DFT results

- monoclinic HfO2 in P2_1/c, #14, pair made of an interstitial fluorine atom and substitutional tin on the hafnium site, charge -3, atom: F with 3 Hf at 2.19 to 2.73 Å, 8 O at 2.33 to 2.82 Å and 1 Sn at 2.52 Å, part of the defect: PBEsol ΔSCF on r2SCAN geometries (remark: such values missed their lab check, which had only other elements) core-level F 1s binding-energy shift (relative to F on O's site at charge +1) -2.42 eV
- dried amorphous SiO2, with strained, exposed Si and 1.4 free OH per nm², F atom (bonded to Si of the surface) of reacted SiF4 (split into F3Si (on O) and F (on Si)), coverage 0.69 per nm²: PBEsol ΔSCF on r2SCAN+rVV10 geometries (remark: not checked against measurements; one small patch, and a learned potential made the glass; the surface is metastable, as it has a lower form; other products may be lower) core-level F 1s binding-energy shift (relative to F bonded to Si in gaseous SiF4) -1.81 eV
- (2×1)-reconstructed Si(100) surface with each dimer atom capped by one Cl, F atom (bonded to Si of the surface; 1.4 Å below the adsorbate-free surface's top heavy atom) of reacted XeF2 (split into Xe (with no bond to the surface) and 2 × F (on Si)), adsorbed at a surface density of 0.85 × 10¹⁴ per cm²: PBEsol ΔSCF on r2SCAN+rVV10 geometries (remark: not checked against measurements; other products may be lower) core-level F 1s binding-energy shift (relative to F bonded to Xe in gaseous XeF2) -0.01 eV
- amorphous Al2O3 with 7.2 OH per nm², F atom (in F2S; bonded to S; one of 2 alike) of reacted SF4 (split into F2OS (with O from the slab, with no bond to the surface), HF (with H from the slab, with no bond to the surface) and F (on Al)), coverage 0.90 per nm²: PBEsol ΔSCF on r2SCAN+rVV10 geometries (remark: not checked against measurements; one small patch, and a learned potential made the glass; the surface is metastable, as it has a lower form; other products may be lower) core-level F 1s binding-energy shift (relative to F bonded to S in gaseous SF4, the mean over its unlike such atoms) -1.92 eV
- bare a-InGaZnO4, F atom (in a molecule with no bond to the surface; bonded to Cl; 0.4 Å above the adsorbate-free surface's top heavy atom) of intact adsorbed ClF3, adsorbed at a surface density of 0.86 × 10¹⁴ per cm²: PBEsol ΔSCF on r2SCAN+rVV10 geometries (remark: not checked against measurements; one small patch, and a learned potential made the glass; partly dissociated, with a bond stretched by over 18%; at best metastable, as a reacted form is lower; less sure, as electrons probably drifted into a level that the hole pulls down) core-level F 1s binding-energy shift (relative to F bonded to Cl in gaseous ClF3, 1.71 Å from its heavy neighbour) -1.10 eV